| Crystal | Symmetry | System | experimental value | Method | Remark | VBM depth below vacuum [eV] |
|---|---|---|---|---|---|---|
| wurtzite MgO | - | (10-10) surface, 8.6 Å thick film | MgO (Fm-3m): ionisation energy 9.1 eV (UPS) | HSE06@PBE | - | 6.8 |
| In2S3 | R-3m | freestanding sheet, 2 monolayers | - | r2SCAN+D3(BJ) | - | 7.1 |
| AlSe | C2/m | freestanding sheet, 5 monolayers | - | DFT-LDA | - | 5.0 |
| In4Ga2Se3S3 | - | freestanding sheet | - | PBEsol+D3(BJ) | doubtful | 6.1 |
| ScAlN2 | R-3m | (11-20) surface, 6.1 Å film | - | SCAN | - | 4.0 |
| Sc2InN3 | - | thin (001)-oriented layer, around 10 Å thick, {110} surface in the parent cubic setting | - | r2SCAN meta-GGA | - | 3.8 |
| ordered Sc0.75In0.25N | I4/mmm | (100) surface, 4.5 Å thick film | - | HSE03 | - | 4.3 |
| Al3P2As | P3m1 | (11-20) surface, 3.9 Å thick film | - | PBE+D3(BJ) | - | 5.9 |
| HfSTe | - | freestanding sheet | - | RPBE | doubtful | 4.8 |
| Nb2O5 | Pmmn | (010) surface, 19.3 Å thick film | Nb2O5 (phase not stated): ionisation energy 7.79 eV | r2SCAN+D3(BJ) | - | 6.1 |
| HfSe2 | P6_3/mmc | freestanding sheet, 2 monolayers | - | DFT-LDA | - | 6.2 |
| ordered NaLiTe0.5Se0.5 | R3m | (11-20) surface, 4.7 Å thick film | - | GGA-PBE | - | 4.2 |